Simulation summary

a collision-limit estimate on r2SCAN-D4//PBE0-D3(BJ) run on gas-phase reaction Ti(C5Me5)(NMe2)3 → Ti(C5Me5)(NMe2)2 + NMe2 (remark: not checked against measurements) finished: log10 of an upper bound on the high-pressure rate constant in s⁻¹ (200 °C) = -7.9, log10 of an upper bound on the high-pressure rate constant in s⁻¹ (300 °C) = -3.0, log10 of an upper bound on the high-pressure rate constant in s⁻¹ (400 °C) = 0.5
a collision-limit estimate on r2SCAN-D4//PBE0-D3(BJ) run on gas-phase reaction [LaMe3]2 → 2 LaMe3 (remark: not checked against measurements) finished: log10 of an upper bound on the high-pressure rate constant in s⁻¹ (200 °C) = -5.4, log10 of an upper bound on the high-pressure rate constant in s⁻¹ (300 °C) = -1.2, log10 of an upper bound on the high-pressure rate constant in s⁻¹ (400 °C) = 1.7
a collision-limit estimate on CCSD(T)//PBE0-D3(BJ) run on gas-phase reaction RuCp(SiH3)(CO)2 → RuCp(CO)2 + SiH3 (remark: not checked against measurements) finished: log10 of an upper bound on the high-pressure rate constant in s⁻¹ (200 °C) = -15.6, log10 of an upper bound on the high-pressure rate constant in s⁻¹ (300 °C) = -9.6, log10 of an upper bound on the high-pressure rate constant in s⁻¹ (400 °C) = -5.4
a collision-limit estimate on CCSD(T)//PBE0-D3(BJ) run on gas-phase reaction Ru(CO)4(NH3) → Ru(CO)4 + NH3 (remark: not checked against measurements) finished: log10 of an upper bound on the high-pressure rate constant in s⁻¹ (200 °C) = 8.3, log10 of an upper bound on the high-pressure rate constant in s⁻¹ (300 °C) = 10.0, log10 of an upper bound on the high-pressure rate constant in s⁻¹ (400 °C) = 11.1
a collision-limit estimate on PBE0-D3(BJ) run on gas-phase reaction SnCp2 → SnCp + Cp (remark: not checked against measurements) finished: log10 of an upper bound on the high-pressure rate constant in s⁻¹ (200 °C) = -9.0, log10 of an upper bound on the high-pressure rate constant in s⁻¹ (300 °C) = -3.8, log10 of an upper bound on the high-pressure rate constant in s⁻¹ (400 °C) = -0.2
a collision-limit estimate on PBE0-D3(BJ) run on gas-phase reaction Si(NMe2)3(iPr-amd) → Si(NMe2)3 + iPr-amd, iPr-amd: N,N'-diisopropylacetamidinato (remark: not checked against measurements) finished: log10 of an upper bound on the high-pressure rate constant in s⁻¹ (200 °C) = -19.4, log10 of an upper bound on the high-pressure rate constant in s⁻¹ (300 °C) = -12.1, log10 of an upper bound on the high-pressure rate constant in s⁻¹ (400 °C) = -7.0
a collision-limit estimate on ωB97M-V//PBE0-D3(BJ) run on gas-phase reaction [Zr(NHMe)4]2 → 2 Zr(NHMe)4 (remark: not checked against measurements) finished: log10 of an upper bound on the high-pressure rate constant in s⁻¹ (200 °C) = 4.2, log10 of an upper bound on the high-pressure rate constant in s⁻¹ (300 °C) = 7.3, log10 of an upper bound on the high-pressure rate constant in s⁻¹ (400 °C) = 9.5
a collision-limit estimate on CCSD(T)//PBE0-D3(BJ) run on gas-phase reaction Si(SiH3)(OMe)3 → Si(SiH3)(OMe)2 + OMe (remark: not checked against measurements) finished: log10 of an upper bound on the high-pressure rate constant in s⁻¹ (200 °C) = -35.6, log10 of an upper bound on the high-pressure rate constant in s⁻¹ (300 °C) = -26.0, log10 of an upper bound on the high-pressure rate constant in s⁻¹ (400 °C) = -19.2
a collision-limit estimate on ωB97M-V//PBE0-D3(BJ) run on gas-phase reaction BH3(py) → BH3 + pyridine, py: pyridine (remark: not checked against measurements) finished: log10 of an upper bound on the high-pressure rate constant in s⁻¹ (200 °C) = 2.3, log10 of an upper bound on the high-pressure rate constant in s⁻¹ (300 °C) = 5.0, log10 of an upper bound on the high-pressure rate constant in s⁻¹ (400 °C) = 6.8
a collision-limit estimate on PBE0-D3(BJ) run on gas-phase reaction Hf(OMe)3(OiPr) → Hf(OMe)2(OiPr) + OMe (remark: not checked against measurements) finished: log10 of an upper bound on the high-pressure rate constant in s⁻¹ (200 °C) = -31.1, log10 of an upper bound on the high-pressure rate constant in s⁻¹ (300 °C) = -22.1, log10 of an upper bound on the high-pressure rate constant in s⁻¹ (400 °C) = -15.8
a collision-limit estimate on PBE0-D3(BJ) run on gas-phase reaction BCl2(NEtMe) → BCl2 + NEtMe (remark: not checked against measurements) finished: log10 of an upper bound on the high-pressure rate constant in s⁻¹ (200 °C) = -35.6, log10 of an upper bound on the high-pressure rate constant in s⁻¹ (300 °C) = -25.9, log10 of an upper bound on the high-pressure rate constant in s⁻¹ (400 °C) = -19.2
a collision-limit estimate on CCSD(T)//PBE0-D3(BJ) run on the gas-phase reaction CuCp(CNMe) → CuCp + CNMe, CNMe: methyl isocyanide (remark: not checked against measurements) finished: log10 of an upper bound on the high-pressure rate constant in s⁻¹ (200 °C) = -8.4, log10 of an upper bound on the high-pressure rate constant in s⁻¹ (300 °C) = -3.9, log10 of an upper bound on the high-pressure rate constant in s⁻¹ (400 °C) = -0.8